w-AlN, Sb incorporated on the N sublattice (Sb$_{N}$), charge state -1, total spin 1/2, point group approx. Cs by HSE06 -> spin population summed over all Al atoms 0.64 electrons, spin population summed over all N atoms 0.36 electrons, spin population summed over all Sb atoms 0.00 electrons